First-principles data

With PET-OMat-S (machine-learned potential), we obtain for B3Sb2As(100) surface (Imm2) (3.6 Å thick layer) a surface formation energy of 0.98 J m⁻².
With r2SCAN, we obtain for Sn substituting for Ga (SnGa) in In2GaSb3 (Cm) (1 of 5 replaced) a unit cell dimension a of 7.898 Å, a length of lattice vector b of 13.70 Å, a lattice parameter c of 4.582 Å, a ⟨d_NN⟩ (dopant site, 4-fold coordination) of 2.863 Å and a relative change in mean atomic volume of 2.614 %.
Calculations on PtPdGeSi(100) surface (Pmn21) (3.6 Å thick layer) with PW91 yield a DOS within ~0.2 eV of E_F of 0.558 states/eV per atom.
With PBE, we obtain for Fe substituting for Pt (FePt) in RhPtO4 (Cmmm) (1 of 4 replaced) a DOS within ~0.4 eV of E_F of 0.567 states/eV per atom, a spin polarisation of the electronic states near the Fermi level of 4.11 %, a net μ_spin per cell of 1.304 μB and a highest spin magnetic moment among all atomic sites of 1.339 μB.
Calculations on Hf3VN4 (Cmmm) with PBEsol yield a unit cell dimension a of 6.215 Å, a length of lattice vector b of 8.840 Å and a lattice parameter c of 3.147 Å.
Calculations on ordered PdGe0.5Si0.5(100) surface (Pmn21) (7.0 Å thick layer) with LDA (remark: doubtful: it includes the strain energy of another functional's geometry) yield a surface formation energy of 1.44 J m⁻².
Calculations on a neutral W-site vacancy (VW) (next to 6 S) in ordered W0.5Mo0.5SeS (P3m1) (36-atom simulation cell, with respect to the elemental phases) with optB88-vdW (remark: doubtful: it includes the strain energy of another functional's geometry) yield an E_f of 5.38 eV.
With HSE06+D3(BJ), we obtain for a neutral Se vacancy in zinc-blende BeSe (F-43m) (54-atom cell) a calculated widest DOS gap near the Fermi level E_F of 2.710 eV and a calculated highest occupied to lowest unoccupied eigenvalue gap of 2.710 eV. Experimentally, undoped BeSe (F-43m) has a band gap of 4.0 eV.
With PBE+D3, we obtain for the (001) surface of high-temperature clinoenstatite (MgSiO3) (4.9 Å thick layer) an ionization potential of 5.82 eV.
Calculations on P substituting for Se (PSe) (next to 3 Ti) in a sheet of TaTi2Se6 (16.7% P-doped) with LDA (remark: doubtful) yield a work function φ of 5.56 eV.
Calculations on Si8Ge6SnC (Cm) with PET-OMAD-S (machine-learned potential) yield a volume per atom of 20.2 A^3/atom.
Calculations on MgFeF4 (Cmmm) with PBE yield a highest spin magnetic moment among all atomic sites of 3.674 μB.
Calculations on Pb3HfZrTiO9 (P3m1) with PBEsol yield a formation enthalpy of -2.54 eV per atom.
With PBEsol, we obtain for Pb3STe2(100) surface (I4/mmm) (8.9 Å thick layer) an electron affinity (EA) of 4.04 eV.
Calculations on a neutral Sb-site vacancy (VSb) (next to 3 Al and 1 Ga) in InGaAlSb3 (P3m1) (24-atom simulation cell, with respect to the elemental phases) with PBE yield an E_f of 3.09 eV.
Calculations on Ta3Nb2WC6 (P-62m) with PET-OMat-S (machine-learned potential) yield a volume per atom of 11.5 A^3/atom.